Relaxed structures from a DFT study of P on Se's site in Ge4Se3S (P-1)

They can include metastable forms and reference structures, such as a clean host or a free molecule. Learned potentials proposed many of the starting structures, and made any amorphous part.

A periodic cell (Ge72PS18Se53, charge +1), relaxed in r2SCAN+rVV10:
144
Lattice="7.2487 8.5952 -10.8559 7.1351 8.7137 10.8612 10.3895 -8.62 10.8881" pbc="T T T"
S 5.538 6.332 -7.089
Ge 7.856 6.647 -6.831
Ge 7.556 4.646 -4.112
Ge 13.429 4.607 -4.093
Ge 10.021 7.608 -4.106
Se 10.079 5.042 -3.837
S 12.415 7.967 -3.785
Se 4.707 2.169 -1.622
Se 10.574 2.159 -1.618
Se 7.109 5.087 -1.644
Se 13.005 5.057 -1.606
Se 9.492 7.94 -1.618
Se 11.913 10.842 -1.626
Ge 6.961 7.633 -1.461
Ge 2.199 1.817 -1.428
Ge 13.856 1.814 -1.382
Ge 8.047 1.854 -1.425
Ge 12.849 7.604 -1.416
Ge 11.754 13.385 -1.429
Ge 4.598 4.711 -1.338
Ge 10.489 4.692 -1.33
Ge 9.399 10.474 -1.344
Ge 17.552 1.154 0.795
Ge 6.115 1.031 1.343
Ge 15.621 12.61 1.314
Ge 11.963 1.026 1.372
Ge 8.547 3.911 1.429
Ge 10.842 6.816 1.354
Ge 16.683 6.83 1.403
Ge 13.278 9.663 1.433
Ge 14.428 3.914 1.528
Se 15.216 0.649 1.635
Se 3.604 0.685 1.619
Se 6.036 3.572 1.619
Se 11.916 3.564 1.647
Se 8.336 6.453 1.621
Se 10.755 9.344 1.635
Se 13.115 12.213 1.614
Se 15.554 15.159 1.591
Se 9.443 0.677 1.65
Se 14.185 6.459 1.675
Se 16.618 9.365 1.681
P 17.967 3.039 2.29
Se 18.309 1.129 3.603
S 4.145 -2.226 3.805
S 10.01 -2.24 3.83
S 8.972 3.542 3.806
S 7.824 9.32 3.79
S 13.69 9.343 3.824
Se 16.019 12.345 3.842
Se 6.486 0.712 3.858
Se 12.363 0.684 3.886
S 3.247 3.527 3.872
S 14.757 3.555 3.901
Se 5.388 6.467 3.852
Se 11.248 6.471 3.867
Se 17.095 6.521 3.892
Se 10.163 12.228 3.855
Ge 6.534 -1.841 4.142
Ge 3.185 1.145 4.11
Ge 9.018 1.122 4.142
Ge 5.607 3.929 4.118
Ge 11.347 3.921 4.144
Ge 7.903 6.902 4.11
Ge 10.21 9.678 4.123
Ge 12.684 12.591 4.111
Ge 18.576 12.673 4.141
Ge 12.396 -1.871 4.168
Ge 14.886 1.118 4.177
Ge 13.758 6.912 4.171
Ge 19.643 6.863 4.163
Ge 16.053 9.746 4.173
Ge 17.077 4.02 4.41
Ge 5.116 1.794 6.748
Ge 7.59 4.75 6.738
Ge 9.909 7.544 6.729
Ge 12.35 10.537 6.743
Ge 12.051 -3.987 6.801
Ge 8.665 -1.019 6.754
Ge 14.533 -1.024 6.756
Ge 10.995 1.769 6.754
Ge 16.849 1.811 6.8
Ge 19.328 4.745 6.77
Ge 13.433 4.751 6.764
Ge 21.642 7.546 6.763
Ge 15.775 7.578 6.767
Ge 18.251 10.521 6.757
Se 8.711 -3.58 7.034
Se 14.581 -3.578 7.045
S 16.925 -0.626 7.048
Se 7.643 2.198 7.024
Se 13.521 2.193 7.041
Se 19.378 2.193 7.041
Se 12.429 7.983 7.021
Se 18.305 7.969 7.043
S 11.053 -0.659 7.089
S 9.974 5.123 7.075
S 21.721 5.127 7.094
S 15.817 5.153 7.103
S 14.737 10.94 7.056
S 20.641 10.896 7.104
Se 8.133 -0.674 9.249
Se 14.013 -0.68 9.248
Se 10.559 2.221 9.247
Se 7.039 5.104 9.233
Se 9.468 7.992 9.226
Se 9.163 -6.392 9.303
Se 11.615 -3.557 9.303
Se 16.425 2.238 9.292
Se 12.92 5.102 9.253
Se 18.795 5.091 9.26
Se 15.336 8.023 9.251
Se 21.215 7.996 9.26
Ge 10.399 4.765 9.448
Ge 9.091 -3.828 9.534
Ge 11.488 -0.998 9.464
Ge 8.052 1.865 9.526
Ge 13.912 1.856 9.549
Ge 16.273 4.778 9.482
Ge 6.959 7.628 9.475
Ge 12.828 7.639 9.526
Ge 18.704 7.622 9.548
Ge 15.303 -1.844 12.243
Ge 14.272 3.971 12.239
Ge 20.136 3.952 12.238
Ge 11.907 1.051 12.323
Ge 17.763 1.054 12.306
Ge 16.716 6.844 12.314
Ge 22.57 6.822 12.272
Ge 10.867 6.852 12.297
Ge 13.017 -4.855 12.446
Se 15.234 0.709 12.518
Se 11.756 3.598 12.51
Se 17.623 3.603 12.528
Se 14.189 6.511 12.516
Se 20.065 6.486 12.537
Se 12.784 -2.265 12.55
S 12.348 0.689 14.69
Se 14.67 3.632 14.743
Ge 14.732 1.069 15.001
Ge 17.198 4.048 15.015
Ge 16.896 1.908 17.633
Se 16.934 -0.627 17.88
S 19.259 2.289 17.962

A periodic cell (Ge32PS8Se23, charge +1), relaxed in r2SCAN+rVV10:
64
Lattice="-11.7588 0.0165 -0.0215 3.5389 -2.9523 -10.8487 -3.7098 -11.5476 0.0072" pbc="T T T"
Ge -11.877 -13.193 -9.67
Ge -9.571 -10.494 -9.56
Ge -7.007 -7.619 -9.62
Ge -5.838 -13.459 -9.51
Ge -4.505 -4.774 -9.501
Ge 1.373 -4.787 -9.401
Se -8.353 -13.798 -9.274
Se -5.866 -10.944 -9.263
Ge -3.297 -10.629 -9.285
Se -9.522 -7.952 -9.257
Ge -1 -7.817 -9.337
Se -7.033 -5.101 -9.28
Se -2.561 -13.773 -9.184
Se -3.49 -8.121 -9.193
Se -1.11 -5.239 -9.204
P -0.214 -10.811 -9.135
S -8.885 -10.893 -7.162
Se -6.527 -7.987 -7.106
S -4.062 -5.162 -7.117
S -9.927 -5.117 -7.05
Se -7.616 -2.155 -7.133
Se -1.742 -2.24 -7.007
S -2.977 -10.956 -6.941
Se -0.619 -8.024 -6.869
Ge -8.837 -13.282 -6.797
Ge -12.318 -10.58 -6.781
Ge -6.515 -10.535 -6.806
Ge -7.54 -4.684 -6.796
Ge -4.031 -7.562 -6.698
Ge -9.837 -7.542 -6.725
Ge -1.685 -4.795 -6.72
Ge 0.78 -1.833 -6.659
Ge -10.228 -9.712 -4.156
Ge -7.894 -6.906 -4.16
Ge -12.678 -12.653 -4.15
Ge -4.329 -9.722 -4.103
Ge -2.007 -6.928 -4.073
Ge -11.286 -3.934 -4.134
Ge -5.414 -3.94 -4.142
Ge -3.087 -1.152 -4.15
Se -10.157 -12.259 -3.876
Se -5.374 -6.49 -3.856
Se -4.288 -12.265 -3.796
S -7.829 -9.324 -3.837
Se -11.245 -6.481 -3.831
S -3.024 -3.572 -3.784
S -8.896 -3.533 -3.839
S -1.963 -9.333 -3.729
Se -10.728 -9.349 -1.651
Se -8.301 -6.436 -1.661
Se -4.902 -9.32 -1.61
Se -2.464 -6.444 -1.574
Se -11.819 -3.571 -1.644
Se -5.936 -3.569 -1.647
Se -9.389 -0.666 -1.645
Se -3.541 -0.654 -1.647
Ge -7.429 -9.666 -1.468
Ge -8.453 -3.896 -1.469
Ge -13.245 -9.682 -1.373
Ge -2.589 -3.894 -1.409
Ge -6.028 -1.04 -1.384
Ge -10.795 -6.823 -1.317
Ge -4.979 -6.793 -1.333
Ge -0.123 -1.054 -1.28

A periodic cell (Ge32PS8Se23, charge +1), relaxed in r2SCAN+rVV10 with forces of up to 0.11 eV/Å left:
64
Lattice="-11.7588 0.0165 -0.0215 3.5389 -2.9523 -10.8487 -3.7098 -11.5476 0.0072" pbc="T T T"
Ge -3.73 -10.263 -10.192
Ge -5.91 -13.386 -9.499
Ge -11.904 -13.125 -9.488
Ge -6.906 -7.588 -9.504
Ge 1.401 -4.923 -9.467
Ge -8.878 -10.63 -9.396
Ge -1.023 -7.81 -9.441
Ge -4.478 -4.782 -9.44
Se -2.495 -13.966 -9.258
Se -3.559 -7.958 -9.251
Se -8.376 -13.811 -9.16
Se -6.19 -10.838 -9.158
Se -9.371 -8.139 -9.237
Se -1.107 -5.207 -9.22
Se -7.009 -5.074 -9.232
P -1.036 -10.925 -8.878
S -2.624 -11.084 -7.4
S -9.903 -5.204 -7.101
S -4.018 -5.173 -7.057
S -8.903 -10.92 -6.989
Se -6.534 -7.901 -6.953
Se -7.642 -2.165 -7.02
Se -1.665 -2.171 -7.031
Se -0.593 -7.959 -6.93
Ge -7.546 -4.715 -6.762
Ge -1.625 -4.737 -6.754
Ge 0.897 -1.934 -6.791
Ge -9.825 -7.586 -6.748
Ge -3.981 -7.567 -6.681
Ge -5.127 -1.811 -6.656
Ge -12.119 -10.471 -6.624
Ge -6.542 -10.446 -6.547
Ge -7.852 -6.998 -4.315
Ge -9 -1.177 -4.159
Ge -10.262 -9.748 -4.122
Ge -4.349 -9.73 -4.082
Ge -2.067 -6.93 -4.063
Ge -11.324 -3.95 -4.123
Ge -5.44 -3.918 -4.133
Ge -3.085 -1.154 -4.148
S -7.835 -9.374 -3.86
Se -5.38 -6.499 -3.869
Se -10.188 -12.276 -3.813
Se -4.278 -12.262 -3.837
Se -11.304 -6.496 -3.792
S -8.935 -3.592 -3.765
S -3.049 -3.56 -3.781
S -1.989 -9.335 -3.749
Se -8.414 -6.432 -1.654
Se -10.759 -9.366 -1.627
Se -4.906 -9.329 -1.612
Se -11.866 -3.572 -1.644
Se -5.963 -3.582 -1.638
Se -9.42 -0.674 -1.647
Se -3.537 -0.682 -1.644
Ge -7.416 -9.716 -1.47
Se -2.536 -6.462 -1.545
Ge -13.292 -9.699 -1.392
Ge -5.024 -6.8 -1.382
Ge -8.489 -3.862 -1.397
Ge -2.629 -3.902 -1.394
Ge -10.906 -6.848 -1.323
Ge -6.035 -1.058 -1.311
Ge -0.159 -1.057 -1.322

A periodic cell (Ge32PS8Se23, charge +1), relaxed in HSE06:
64
Lattice="-11.7588 0.0165 -0.0215 3.5389 -2.9523 -10.8487 -3.7098 -11.5476 0.0072" pbc="T T T"
Ge -0.237 -13.359 -10.018
Ge -7.057 -7.663 -9.625
Ge -5.821 -13.404 -9.543
Ge -1.118 -7.682 -9.474
Ge -4.509 -4.776 -9.472
Ge 1.349 -4.846 -9.47
Ge -9.312 -10.724 -9.354
Ge -3.361 -10.541 -9.352
Se -9.542 -8.138 -9.253
Se -7.068 -5.102 -9.339
Se -2.565 -13.864 -9.218
Se -8.32 -13.779 -9.25
Se -5.873 -10.854 -9.241
Se -3.608 -8.018 -9.202
Se -1.161 -5.163 -9.215
P -11.589 -11.41 -8.606
Se -11.248 -13.313 -7.313
Se -6.589 -7.862 -7.086
S -9.9 -5.249 -7.118
S -4.086 -5.111 -7.095
S -8.682 -10.916 -7.04
S -3.033 -10.922 -6.983
Se -0.701 -7.975 -6.985
Se -1.733 -2.201 -7.032
Ge -7.569 -4.986 -6.891
Ge -8.735 -13.294 -6.762
Ge -6.361 -10.45 -6.764
Ge -9.918 -7.669 -6.764
Ge -2.923 -13.338 -6.683
Ge -4.064 -7.489 -6.72
Ge -1.708 -4.74 -6.728
Ge -0.725 -10.457 -6.458
Ge -11.291 -3.975 -4.16
Ge -4.328 -9.753 -4.104
Ge -10.25 -9.714 -4.099
Ge -7.945 -6.908 -4.129
Ge -2.046 -6.924 -4.103
Ge -5.456 -3.924 -4.121
Ge -3.106 -1.15 -4.133
Ge -8.993 -1.135 -4.113
Se -5.424 -6.49 -3.869
Se -10.186 -12.264 -3.839
Se -4.283 -12.29 -3.841
S -7.866 -9.307 -3.795
S -1.973 -9.341 -3.754
Se -11.281 -6.512 -3.84
S -8.919 -3.551 -3.823
S -3.066 -3.553 -3.79
Se -8.364 -6.451 -1.653
Se -11.851 -3.6 -1.682
Se -3.558 -0.662 -1.65
Se -10.758 -9.366 -1.61
Se -4.923 -9.312 -1.593
Se -2.51 -6.453 -1.612
Se -5.97 -3.585 -1.631
Se -9.428 -0.683 -1.621
Ge -8.494 -3.916 -1.452
Ge -13.262 -9.706 -1.41
Ge -7.462 -9.682 -1.424
Ge -5.02 -6.754 -1.381
Ge -2.622 -3.917 -1.427
Ge -6.049 -1.053 -1.352
Ge -0.166 -1.1 -1.363
Ge -10.861 -6.83 -1.337

A periodic cell (Ge32PS8Se23, charge -1), relaxed in HSE06:
64
Lattice="-11.7588 0.0165 -0.0215 3.5389 -2.9523 -10.8487 -3.7098 -11.5476 0.0072" pbc="T T T"
Ge -11.758 -13.358 -9.604
Ge -5.878 -13.434 -9.565
Ge -6.986 -7.653 -9.566
Ge -9.388 -10.555 -9.535
Ge -1.138 -7.647 -9.492
Ge -4.535 -4.796 -9.469
Ge 1.353 -4.778 -9.464
Ge -3.437 -10.522 -9.411
Se -8.374 -13.806 -9.263
P -0.03 -10.959 -9.293
Se -5.938 -10.903 -9.269
Se -9.48 -8.011 -9.258
Se -7.047 -5.132 -9.253
Se -1.175 -5.121 -9.251
Se -2.506 -13.797 -9.245
Se -3.6 -8.018 -9.151
S -8.873 -10.924 -7.149
S -2.962 -10.929 -7.091
Se -6.593 -7.999 -7.057
S -9.96 -5.128 -7.121
S -4.099 -5.099 -7.085
Se -7.629 -2.19 -7.097
Se -1.742 -2.213 -7.058
Se -0.673 -8.005 -7.041
Ge -0.569 -10.55 -6.939
Ge -8.826 -13.318 -6.765
Ge -2.924 -13.336 -6.756
Ge -6.508 -10.541 -6.791
Ge -9.912 -7.54 -6.757
Ge -7.583 -4.728 -6.777
Ge -1.709 -4.749 -6.758
Ge -4.129 -7.479 -6.568
Ge -10.206 -9.717 -4.157
Ge -7.808 -6.93 -4.204
Ge -5.412 -4.064 -4.215
Ge -3.111 -1.206 -4.163
Ge -9.009 -1.124 -4.182
Ge -4.386 -9.679 -4.059
Ge -2.099 -6.902 -4.053
Ge 0.417 -3.943 -4.127
Se -10.2 -12.259 -3.873
Se -4.322 -12.254 -3.852
Se -11.307 -6.467 -3.886
Se -5.347 -6.536 -3.866
S -7.815 -9.354 -3.812
S -2.007 -9.306 -3.767
S -3.032 -3.617 -3.804
S -8.961 -3.531 -3.834
Se -10.768 -9.327 -1.681
Se -8.33 -6.451 -1.713
Se -5.968 -3.612 -1.722
Se -11.846 -3.548 -1.671
Se -3.576 -0.708 -1.676
Se -9.456 -0.643 -1.683
Se -4.864 -9.462 -1.561
Se -2.361 -6.465 -1.536
Ge -8.469 -3.941 -1.475
Ge -13.283 -9.663 -1.439
Ge -7.393 -9.713 -1.444
Ge -10.831 -6.792 -1.386
Ge -2.601 -3.94 -1.422
Ge -6.066 -1.107 -1.39
Ge -0.191 -1.025 -1.344
Ge -4.665 -7.078 -0.521

A periodic cell (Ge32PS8Se23, net moment 1 μB), relaxed in HSE06:
64
Lattice="-11.7588 0.0165 -0.0215 3.5389 -2.9523 -10.8487 -3.7098 -11.5476 0.0072" pbc="T T T"
Ge -11.775 -13.358 -9.573
Ge -5.895 -13.426 -9.557
Ge -6.991 -7.648 -9.557
Ge -9.392 -10.547 -9.498
Ge -1.168 -7.64 -9.498
Ge -4.549 -4.787 -9.46
Ge 1.336 -4.783 -9.463
Ge -3.46 -10.5 -9.418
Se -8.394 -13.791 -9.268
Se -2.513 -13.799 -9.252
P -0.035 -10.955 -9.307
Se -5.966 -10.89 -9.276
Se -9.485 -8.017 -9.268
Se -7.066 -5.124 -9.268
Se -1.198 -5.119 -9.252
Se -3.627 -8.003 -9.158
S -8.889 -10.918 -7.127
S -2.985 -10.914 -7.093
S -9.971 -5.126 -7.119
S -4.125 -5.077 -7.075
Se -7.632 -2.179 -7.076
Se -6.617 -7.975 -7.045
Se -0.685 -7.998 -7.044
Se -1.751 -2.195 -7.05
Ge -0.593 -10.544 -6.943
Ge -8.824 -13.321 -6.757
Ge -2.935 -13.322 -6.755
Ge -6.518 -10.53 -6.791
Ge -9.924 -7.538 -6.752
Ge -7.589 -4.73 -6.779
Ge -1.731 -4.74 -6.757
Ge -4.156 -7.455 -6.54
Ge -10.183 -9.731 -4.158
Ge -7.799 -6.943 -4.197
Ge -5.402 -4.059 -4.206
Ge -8.994 -1.137 -4.187
Ge -4.371 -9.671 -4.051
Ge 0.432 -3.945 -4.134
Ge -3.104 -1.198 -4.15
Ge -2.093 -6.905 -4.04
Se -10.183 -12.276 -3.869
Se -4.309 -12.25 -3.86
Se -11.297 -6.477 -3.894
Se -5.334 -6.542 -3.877
S -7.792 -9.369 -3.808
S -1.987 -9.311 -3.78
S -3.02 -3.617 -3.811
S -8.943 -3.547 -3.832
Se -10.746 -9.329 -1.679
Se -8.305 -6.462 -1.695
Se -5.951 -3.626 -1.701
Se -11.838 -3.548 -1.674
Se -3.554 -0.72 -1.652
Se -9.437 -0.649 -1.687
Ge -13.264 -9.672 -1.453
Se -4.839 -9.454 -1.545
Se -2.338 -6.472 -1.52
Ge -8.453 -3.951 -1.473
Ge -7.377 -9.722 -1.437
Ge -10.809 -6.802 -1.4
Ge -2.589 -3.935 -1.432
Ge -6.05 -1.117 -1.381
Ge -0.172 -1.027 -1.358
Ge -4.634 -7.082 -0.521

A periodic cell (Ge32PS8Se23, charge +1), relaxed in DD-RSH-CAM:
64
Lattice="-11.7588 0.0165 -0.0215 3.5389 -2.9523 -10.8487 -3.7098 -11.5476 0.0072" pbc="T T T"
Ge -0.238 -13.358 -10.032
Ge -5.821 -13.406 -9.553
Ge -7.059 -7.661 -9.639
Ge -1.118 -7.684 -9.48
Ge -4.508 -4.779 -9.476
Ge 1.353 -4.849 -9.47
Ge -9.312 -10.728 -9.357
Ge -3.353 -10.544 -9.352
Se -9.547 -8.138 -9.255
Se -7.069 -5.099 -9.338
Se -2.567 -13.866 -9.216
Se -8.323 -13.778 -9.249
Se -5.871 -10.853 -9.244
Se -3.612 -8.019 -9.201
Se -1.161 -5.163 -9.215
P -11.595 -11.407 -8.606
Se -11.255 -13.319 -7.314
Se -6.592 -7.86 -7.088
S -9.9 -5.245 -7.11
S -4.088 -5.11 -7.09
S -8.683 -10.916 -7.037
S -3.032 -10.921 -6.976
Se -0.703 -7.972 -6.981
Se -1.737 -2.199 -7.031
Ge -7.566 -4.978 -6.878
Ge -8.738 -13.296 -6.751
Ge -6.362 -10.452 -6.758
Ge -9.916 -7.664 -6.756
Ge -2.921 -13.338 -6.67
Ge -4.065 -7.487 -6.709
Ge -1.709 -4.74 -6.718
Ge -0.724 -10.456 -6.445
Ge -11.289 -3.977 -4.172
Ge -4.328 -9.753 -4.118
Ge -10.25 -9.714 -4.108
Ge -7.946 -6.908 -4.142
Ge -2.046 -6.925 -4.114
Ge -5.457 -3.923 -4.13
Ge -3.105 -1.152 -4.143
Ge -8.993 -1.135 -4.124
Se -5.423 -6.493 -3.871
Se -10.182 -12.267 -3.84
Se -4.279 -12.293 -3.839
S -7.866 -9.307 -3.802
S -1.973 -9.342 -3.758
Se -11.277 -6.516 -3.839
S -8.916 -3.551 -3.83
S -3.066 -3.556 -3.794
Se -8.362 -6.453 -1.656
Se -11.85 -3.604 -1.685
Se -3.554 -0.661 -1.651
Se -10.755 -9.368 -1.608
Se -4.923 -9.311 -1.595
Se -2.509 -6.453 -1.612
Se -5.968 -3.587 -1.628
Se -9.424 -0.682 -1.621
Ge -13.263 -9.703 -1.404
Ge -7.465 -9.678 -1.422
Ge -5.022 -6.75 -1.373
Ge -8.496 -3.913 -1.449
Ge -2.625 -3.914 -1.423
Ge -10.86 -6.83 -1.325
Ge -6.047 -1.052 -1.343
Ge -0.164 -1.101 -1.35

A periodic cell (Ge32PS8Se23, charge -1), relaxed in DD-RSH-CAM:
64
Lattice="-11.7588 0.0165 -0.0215 3.5389 -2.9523 -10.8487 -3.7098 -11.5476 0.0072" pbc="T T T"
Ge -11.76 -13.362 -9.612
Ge -5.879 -13.435 -9.577
Ge -6.986 -7.655 -9.577
Ge -9.384 -10.557 -9.537
Ge -1.14 -7.647 -9.5
Ge -4.532 -4.799 -9.473
Ge 1.356 -4.782 -9.467
Ge -3.433 -10.524 -9.412
Se -8.377 -13.806 -9.263
P -0.031 -10.96 -9.287
Se -5.939 -10.901 -9.271
Se -9.482 -8.011 -9.256
Se -7.047 -5.131 -9.252
Se -1.176 -5.119 -9.252
Se -2.51 -13.799 -9.243
Se -3.603 -8.017 -9.151
S -8.873 -10.923 -7.144
S -2.962 -10.927 -7.085
Se -6.595 -7.997 -7.057
S -9.962 -5.127 -7.115
S -4.099 -5.097 -7.08
Se -7.632 -2.19 -7.095
Se -1.745 -2.209 -7.058
Se -0.677 -8.003 -7.041
Ge -0.569 -10.55 -6.924
Ge -8.826 -13.317 -6.754
Ge -6.506 -10.541 -6.782
Ge -7.584 -4.73 -6.767
Ge -2.925 -13.334 -6.744
Ge -9.911 -7.538 -6.745
Ge -1.708 -4.749 -6.748
Ge -4.13 -7.477 -6.554
Ge -10.206 -9.717 -4.167
Ge -7.809 -6.934 -4.215
Ge -5.409 -4.064 -4.225
Ge -3.111 -1.206 -4.176
Ge -9.01 -1.125 -4.194
Ge -4.384 -9.68 -4.071
Ge -2.099 -6.904 -4.065
Ge 0.417 -3.943 -4.136
Se -10.198 -12.261 -3.874
Se -4.318 -12.257 -3.854
Se -11.304 -6.47 -3.888
Se -5.342 -6.54 -3.87
S -7.815 -9.356 -3.817
S -2.006 -9.307 -3.772
S -3.03 -3.618 -3.809
S -8.959 -3.533 -3.84
Se -10.767 -9.328 -1.681
Se -8.327 -6.451 -1.714
Se -5.967 -3.615 -1.723
Se -11.845 -3.547 -1.67
Se -3.573 -0.707 -1.678
Se -9.453 -0.642 -1.684
Se -4.863 -9.46 -1.564
Se -2.362 -6.464 -1.54
Ge -8.471 -3.938 -1.472
Ge -13.286 -9.659 -1.435
Ge -7.395 -9.71 -1.441
Ge -10.832 -6.792 -1.376
Ge -2.604 -3.937 -1.419
Ge -6.064 -1.107 -1.38
Ge -0.191 -1.021 -1.333
Ge -4.669 -7.074 -0.514

A periodic cell (Ge32PS8Se23, net moment 1 μB), relaxed in DD-RSH-CAM:
64
Lattice="-11.7588 0.0165 -0.0215 3.5389 -2.9523 -10.8487 -3.7098 -11.5476 0.0072" pbc="T T T"
Ge -11.771 -13.355 -9.576
Ge -5.893 -13.423 -9.567
Ge -6.994 -7.642 -9.565
Ge -9.398 -10.559 -9.494
Ge -1.17 -7.633 -9.505
Ge -4.544 -4.794 -9.462
Ge 1.337 -4.786 -9.462
Ge -3.464 -10.507 -9.418
Se -8.395 -13.795 -9.27
Se -2.512 -13.797 -9.252
P -0.045 -10.951 -9.29
Se -5.976 -10.884 -9.284
Se -9.49 -8.022 -9.267
Se -7.064 -5.113 -9.271
Se -1.2 -5.109 -9.257
Se -3.628 -8.008 -9.159
S -8.872 -10.913 -7.119
S -2.976 -10.905 -7.089
S -9.971 -5.121 -7.11
S -4.124 -5.069 -7.068
Se -7.635 -2.191 -7.074
Se -6.618 -7.983 -7.047
Se -0.691 -8.003 -7.047
Se -1.757 -2.2 -7.048
Ge -0.581 -10.551 -6.913
Ge -8.824 -13.319 -6.751
Ge -6.501 -10.538 -6.779
Ge -7.586 -4.741 -6.768
Ge -2.939 -13.317 -6.749
Ge -9.925 -7.535 -6.743
Ge -1.728 -4.746 -6.748
Ge -4.159 -7.45 -6.525
Ge -10.19 -9.724 -4.174
Ge -7.799 -6.952 -4.206
Ge -5.404 -4.054 -4.222
Ge -3.099 -1.206 -4.161
Ge -8.995 -1.14 -4.196
Ge -4.374 -9.666 -4.062
Ge 0.424 -3.935 -4.145
Ge -2.096 -6.908 -4.046
Se -10.181 -12.268 -3.867
Se -4.303 -12.244 -3.861
Se -11.298 -6.469 -3.898
Se -5.329 -6.54 -3.876
S -7.794 -9.377 -3.814
S -1.987 -9.316 -3.789
S -8.949 -3.552 -3.838
S -3.021 -3.628 -3.819
Se -10.745 -9.335 -1.679
Se -8.303 -6.459 -1.698
Se -11.832 -3.555 -1.667
Se -5.946 -3.637 -1.7
Se -3.55 -0.714 -1.657
Se -9.438 -0.645 -1.687
Ge -13.269 -9.662 -1.453
Se -4.837 -9.46 -1.544
Se -2.337 -6.465 -1.519
Ge -8.453 -3.946 -1.474
Ge -7.377 -9.715 -1.435
Ge -10.811 -6.804 -1.398
Ge -2.59 -3.925 -1.428
Ge -6.047 -1.124 -1.375
Ge -0.177 -1.028 -1.348
Ge -4.644 -7.075 -0.52
